{"compound": "BaAg4Zn4", "space_group": "I4/m", "method": "r2SCAN", "states at the Fermi level per eV per atom of its element (Ba 5d)": 0.83, "states at the Fermi level per eV per atom of its element (Ag 4d)": 0.039, "states at the Fermi level per eV per atom of its element (Zn 3d)": 0.005}
{"compound": "As3 Ge1 Rh6 Sr1", "space_group": "P-6m2", "method": "r2SCAN", "states at the Fermi level per eV per atom of its element (Sr 4d)": 0.19, "states at the Fermi level per eV per atom of its element (Rh 4d)": 0.57, "states at the Fermi level per eV per atom of its element (Ge 4s)": 0.037, "states at the Fermi level per eV per atom of its element (Ge 4p)": 0.14, "states at the Fermi level per eV per atom of its element (As 4s)": 0.032, "states at the Fermi level per eV per atom of its element (As 4p)": 0.25}
{"compound": "Ti4Mo2Al3C3", "space_group": "C2/c", "method": "r2SCAN", "states at the Fermi level per eV per atom of its element (Ti 3d)": 0.54, "states at the Fermi level per eV per atom of its element (Mo 4d)": 0.59, "states at the Fermi level per eV per atom of its element (Al 3p)": 0.12, "states at the Fermi level per eV per atom of its element (C 2p)": 0.064}
{"compound": "Nb2 Ni5 Te6", "space_group": "P-1", "method": "r2SCAN", "states at the Fermi level per eV per atom of its element (Ni 3d)": 0.62, "states at the Fermi level per eV per atom of its element (Nb 4d)": 0.58, "states at the Fermi level per eV per atom of its element (Te 5s)": 0.007, "states at the Fermi level per eV per atom of its element (Te 5p)": 0.24}
{"compound": "Ga1 Si3 V12", "space_group": "Pmmm", "method": "r2SCAN", "states at the Fermi level per eV per atom of its element (V 3d)": 1.28, "states at the Fermi level per eV per atom of its element (Ga 4s)": 0.018, "states at the Fermi level per eV per atom of its element (Ga 4p)": 0.33, "states at the Fermi level per eV per atom of its element (Si 3p)": 0.19}
{"compound": "Mn8 W1 Zr3", "space_group": "P1", "method": "r2SCAN", "states at the Fermi level per eV per atom of its element (Zr 4d)": 0.85, "states at the Fermi level per eV per atom of its element (W 5d)": 1.25, "states at the Fermi level per eV per atom of its element (Mn 3d)": 0.61}
{"compound": "Se1 Ta2", "space_group": "C2/m", "method": "r2SCAN", "states at the Fermi level per eV per atom of its element (Ta 5d)": 0.63, "states at the Fermi level per eV per atom of its element (Se 4p)": 0.12}
{"compound": "VWPd6", "space_group": "P-6m2", "method": "r2SCAN", "states at the Fermi level per eV per atom of its element (V 3d)": 1.14, "states at the Fermi level per eV per atom of its element (W 5d)": 1.08, "states at the Fermi level per eV per atom of its element (Pd 4d)": 0.21}
{"compound": "Cu3Au-type HfPt3", "method": "r2SCAN", "states at the Fermi level per eV per atom of its element (Hf 5d)": 0.024, "states at the Fermi level per eV per atom of its element (Pt 5d)": 0.019}
{"compound": "Au1 S2 Ti1", "space_group": "R-3m", "method": "r2SCAN", "states at the Fermi level per eV per atom of its element (Au 5d)": 0.037, "states at the Fermi level per eV per atom of its element (Ti 3d)": 1.17, "states at the Fermi level per eV per atom of its element (S 3p)": 0.090}
{"compound": "CuAg4Au4", "space_group": "I4/mmm", "method": "r2SCAN", "states at the Fermi level per eV per atom of its element (Cu 3d)": 0.094, "states at the Fermi level per eV per atom of its element (Ag 4d)": 0.041, "states at the Fermi level per eV per atom of its element (Au 5d)": 0.071}
{"compound": "Ti5CuZn4", "space_group": "Pmma", "method": "r2SCAN", "states at the Fermi level per eV per atom of its element (Ti 3d)": 0.99, "states at the Fermi level per eV per atom of its element (Cu 3d)": 0.12, "states at the Fermi level per eV per atom of its element (Zn 3d)": 0.017}
{"compound": "Y6SnP2Te3", "space_group": "C2/m", "method": "r2SCAN+rVV10", "states at the Fermi level per eV per atom of its element (Y 4d)": 0.58, "states at the Fermi level per eV per atom of its element (Sn 5s)": 0.004, "states at the Fermi level per eV per atom of its element (Sn 5p)": 0.24, "states at the Fermi level per eV per atom of its element (P 3p)": 0.055, "states at the Fermi level per eV per atom of its element (Te 5s)": 0.003, "states at the Fermi level per eV per atom of its element (Te 5p)": 0.091}
{"compound": "Au1 Cu2 Pt1", "space_group": "Cmmm", "method": "r2SCAN", "states at the Fermi level per eV per atom of its element (Pt 5d)": 0.32, "states at the Fermi level per eV per atom of its element (Cu 3d)": 0.15, "states at the Fermi level per eV per atom of its element (Au 5d)": 0.044}
{"compound": "Ca1 Mg2 Zn10", "space_group": "Fmmm", "method": "r2SCAN", "states at the Fermi level per eV per atom of its element (Ca 3d)": 0.73, "states at the Fermi level per eV per atom of its element (Zn 3d)": 0.006}
{"compound": "Mg6In2Sn", "space_group": "P42/mnm", "method": "r2SCAN", "states at the Fermi level per eV per atom of its element (In 5s)": 0.092, "states at the Fermi level per eV per atom of its element (In 5p)": 0.59, "states at the Fermi level per eV per atom of its element (Sn 5s)": 0.12, "states at the Fermi level per eV per atom of its element (Sn 5p)": 0.43}
{"compound": "Cu1 Ga1 Pt1 Zn1", "space_group": "F-43m", "method": "r2SCAN", "states at the Fermi level per eV per atom of its element (Pt 5d)": 0.23, "states at the Fermi level per eV per atom of its element (Cu 3d)": 0.085, "states at the Fermi level per eV per atom of its element (Zn 3d)": 0.010, "states at the Fermi level per eV per atom of its element (Ga 4s)": 0.077, "states at the Fermi level per eV per atom of its element (Ga 4p)": 0.38}
{"compound": "Au1 Cu4 Ga3 La2", "space_group": "P-4m2", "method": "r2SCAN", "states at the Fermi level per eV per atom of its element (La 5d)": 0.99, "states at the Fermi level per eV per atom of its element (La 4f)": 0.086, "states at the Fermi level per eV per atom of its element (Cu 3d)": 0.14, "states at the Fermi level per eV per atom of its element (Au 5d)": 0.12, "states at the Fermi level per eV per atom of its element (Ga 4s)": 0.044, "states at the Fermi level per eV per atom of its element (Ga 4p)": 0.71}
{"compound": "La2Ni2In", "space_group": "Pbam", "method": "r2SCAN", "states at the Fermi level per eV per atom of its element (La 5d)": 0.59, "states at the Fermi level per eV per atom of its element (La 4f)": 0.078, "states at the Fermi level per eV per atom of its element (Ni 3d)": 0.37, "states at the Fermi level per eV per atom of its element (In 5s)": 0.036, "states at the Fermi level per eV per atom of its element (In 5p)": 0.56}
{"compound": "Ir1 Mn1 P1", "space_group": "Pnma", "method": "r2SCAN", "states at the Fermi level per eV per atom of its element (Mn 3d)": 0.44, "states at the Fermi level per eV per atom of its element (Ir 5d)": 0.41, "states at the Fermi level per eV per atom of its element (P 3p)": 0.20}
{"compound": "P3 S4 Y8", "space_group": "C2/m", "method": "r2SCAN", "states at the Fermi level per eV per atom of its element (Y 4d)": 0.57, "states at the Fermi level per eV per atom of its element (P 3p)": 0.085, "states at the Fermi level per eV per atom of its element (S 3p)": 0.053}
{"compound": "Ag1 Cu1 Pd1 Pt1", "space_group": "R3m", "method": "r2SCAN", "states at the Fermi level per eV per atom of its element (Pd 4d)": 0.63, "states at the Fermi level per eV per atom of its element (Pt 5d)": 0.49, "states at the Fermi level per eV per atom of its element (Cu 3d)": 0.13, "states at the Fermi level per eV per atom of its element (Ag 4d)": 0.033}
{"compound": "Ce1 N2 Pr1", "space_group": "R-3m", "method": "r2SCAN", "states at the Fermi level per eV per atom of its element (Ce 5d)": 0.16, "states at the Fermi level per eV per atom of its element (Ce 4f)": 1.46, "states at the Fermi level per eV per atom of its element (Pr 5d)": 0.37, "states at the Fermi level per eV per atom of its element (N 2p)": 0.038}
{"compound": "Sr2Pt4Sn3Ge", "space_group": "P-4m2", "method": "r2SCAN", "states at the Fermi level per eV per atom of its element (Sr 4d)": 0.39, "states at the Fermi level per eV per atom of its element (Pt 5d)": 0.28, "states at the Fermi level per eV per atom of its element (Sn 5s)": 0.053, "states at the Fermi level per eV per atom of its element (Sn 5p)": 0.46, "states at the Fermi level per eV per atom of its element (Ge 4s)": 0.060, "states at the Fermi level per eV per atom of its element (Ge 4p)": 0.38}
{"compound": "Ho1 Ir2 Si2", "space_group": "P4/nmm", "method": "r2SCAN", "states at the Fermi level per eV per atom of its element (Ho 5d)": 0.61, "states at the Fermi level per eV per atom of its element (Ir 5d)": 0.34, "states at the Fermi level per eV per atom of its element (Si 3p)": 0.30}
{"compound": "Pd3 Ti5", "space_group": "P4/mmm", "method": "r2SCAN", "states at the Fermi level per eV per atom of its element (Ti 3d)": 0.67, "states at the Fermi level per eV per atom of its element (Pd 4d)": 0.25}
{"compound": "Bi2 Pd8 Sn1", "space_group": "C2/m", "method": "r2SCAN", "states at the Fermi level per eV per atom of its element (Pd 4d)": 0.28, "states at the Fermi level per eV per atom of its element (Sn 5s)": 0.13, "states at the Fermi level per eV per atom of its element (Sn 5p)": 0.31, "states at the Fermi level per eV per atom of its element (Bi 6s)": 0.067, "states at the Fermi level per eV per atom of its element (Bi 6p)": 0.49}
{"compound": "S1 Se2 Zr2", "space_group": "C2/c", "method": "r2SCAN", "states at the Fermi level per eV per atom of its element (Zr 4d)": 0.97, "states at the Fermi level per eV per atom of its element (Se 4p)": 0.18, "states at the Fermi level per eV per atom of its element (S 3p)": 0.092}
{"compound": "Cu1 Mg4 Pt1", "space_group": "I422", "method": "r2SCAN", "states at the Fermi level per eV per atom of its element (Pt 5d)": 0.17, "states at the Fermi level per eV per atom of its element (Cu 3d)": 0.052}
{"compound": "Y5ScP6", "space_group": "C2/m", "method": "r2SCAN", "states at the Fermi level per eV per atom of its element (Y 4d)": 0.079, "states at the Fermi level per eV per atom of its element (Sc 3d)": 0.078, "states at the Fermi level per eV per atom of its element (P 3p)": 0.073}
{"compound": "Ba2 Ga5 Zn1", "space_group": "Cmcm", "method": "r2SCAN", "states at the Fermi level per eV per atom of its element (Ba 5d)": 0.38, "states at the Fermi level per eV per atom of its element (Zn 3d)": 0.005, "states at the Fermi level per eV per atom of its element (Ga 4s)": 0.018, "states at the Fermi level per eV per atom of its element (Ga 4p)": 0.20}
{"compound": "Ca3Co4Ge4", "space_group": "I-43m", "method": "r2SCAN", "states at the Fermi level per eV per atom of its element (Ca 3d)": 0.30, "states at the Fermi level per eV per atom of its element (Co 3d)": 0.71, "states at the Fermi level per eV per atom of its element (Ge 4s)": 0.023, "states at the Fermi level per eV per atom of its element (Ge 4p)": 0.36}